Co₃Nb₂NiSi₆ (space group R3m) by r²SCAN → volume per atom 13.8 Å³/atom
BaMnO₈Sb₂ (space group C2/m) by r²SCAN → largest local magnetic moment (spin contribution) 2.806 Bohr magnetons
DyHgPb (space group F4̄3m) by MS-B86bl → net spin moment 1.50 μB per atom
NbW3Mo (space group Fmm2) by MACE-MPA-0 (machine-learned potential) → volume per atom 16.4 Å³/atom
N₄Sc₂Ti₃ (space group P3̄m1), +1% (0001) biaxial strain by SCAN → electronic density of states near the Fermi level (within about 0.2 eV) 0.415 states/eV per atom
S₄SnTe (space group P1̄), +1% (100) biaxial strain by r2SCAN+D3(BJ) → directionally averaged hole effective mass (harmonic mean) 0.950 m0, strain energy per atom 0.510 meV per atom, mean in-plane stress σ_∥ (positive = tensile) 0.397 GPa
Fe4N3 (space group I4/mmm), spins alternating (100) planes by r²SCAN (remark: doubtful: it includes the strain energy of another functional's geometry) → energy difference E − E(FM start) 59.59 meV per Fe atom
B₃W₂ (space group Imm2) by r²SCAN → formation energy per atom -0.29 eV atom⁻¹
CsF₆I (space group R3̄) by PET-MAD-S 1.6 (machine-learned potential) → lowest zone-center optical phonon frequency (negative if imaginary) -26.35 1/cm
BF₂ (space group P4₂/mnm) by LDA → electronic density of states near the Fermi level (within about 0.2 eV) 0.583 states/eV per atom
Hg₃S₅Se₃Zn₅ (space group P3m1) by Stillinger-Weber (force field) → volume per atom 22.7 Å³/atom
Au2SnP2 (space group P-3m1) by HSE06 → electronic density of states near the Fermi level (within about 0.2 eV) 0.325 states/eV per atom
Ga₃In₃PSb₅ (space group Pmm2), -3.6% (001) biaxial strain by r²SCAN → maximum first-shell bond length around antimony 3.869 Å, (001) out-of-plane strain 7.459 %
C₂Ge₂TiW₃ (space group P3m1) by HSE06 → theoretical E_gap 0.00 eV
C₃Hf₂OTi₂ (space group R3̄m), at 15 GPa by r²SCAN → lattice parameter along the a axis 3.120 Å, lattice constant c 30.37 Å, density 9.822 g/cm^3, average nearest-neighbor distance ⟨d_NN⟩ 2.157 Å, mean distance between the titanium site and the 6 closest atoms 2.149 Å
Ag2CdBr2I2 (space group P1) by PET-OMat-S (machine-learned potential) → lowest zone-center optical phonon frequency (negative if imaginary) 27.93 1/cm
C₆H₄BBrO₂ (space group C2/c), -0.75% (001) biaxial strain by rVV10 → theoretical direct gap E_g,dir 3.568 eV
CPbY₃ (space group Pm3̄m), -0.8% (110) biaxial strain by MS2 → electronic density of states near the Fermi level (within about 0.2 eV) 0.463 states/eV per atom
Y4SnPTe2 (space group Imma), C2/m order with 46% unlike pairs by HSEsol → electronic density of states near the Fermi level (within about 0.4 eV) 0.269 states/eV per atom
CrO₈SiY₂ (space group I4̄) by revPBE0 → theoretical direct gap E_g,dir 2.834 eV, median optical transition energy 8.626 eV
BrCl₁₄P₃ (space group I4/m) by HSE06 → volume per atom 28.5 Å³/atom
CrHf₂Mn₃ (space group R3̄m) by PBEsol → net spin moment 0.31 μB per atom
As₂B₅P₂Sb (space group R3m) by PBEsol → electron effective mass m* 0.31 m0
BGaN₂ (space group Aem2), at 4 GPa by r2SCAN+rVV10 → maximum first-shell bond length around boron 1.461 Å, (V − V_0)/V_0 -7.152 %
ordered Mg₀.₅Cd₀.₅S (space group P4̄m2), at the lattice parameters of MgCdSe₂ by DD-RSH-CAM → theoretical direct gap E_g,dir 3.355 eV
Rb2MoOCl5 (space group I4mm), on the lattice of K2MoOCl5 by HSE06 → average nearest-neighbor distance ⟨d_NN⟩ 2.484 Å, mean distance between the rubidium site and the 12 closest atoms 3.509 Å
Sb₂Sc₂Se₃Te₃ (space group R3m), -1% (0001) biaxial strain by rev-vdW-DF2 → strain energy per atom 1.692 meV per atom, mean in-plane stress σ_∥ (positive = tensile) -0.930 GPa
Cd₃OSn (space group Pm3̄m) by SevenNet-0 (machine-learned potential) → formation energy per atom -0.20 eV atom⁻¹
BiCa₂O₆Pb (space group R3) by LDA (VWN) → electronic density of states near the Fermi level (within about 0.2 eV) 0.212 states/eV per atom
Ag₆CdGe (space group P4/mmm) by HSE06 (remark: doubtful: the cells may differ in a second way, such as a distortion that only some of them made, so their differences needn't come from the stated change; without LO-TO splitting) → highest-frequency Γ mode without LO–TO splitting 149 1/cm
Ca₃N₃Ni (space group Cmcm) by AM05 (remark: doubtful: it includes the strain energy of another functional's geometry) → formation energy per atom -0.77 eV atom⁻¹
HfLi₄Sc₅ (space group P4/mmm), at the lattice parameters of Sc₅HfCu₄ by MGGAC → theoretical E_gap 0.00 eV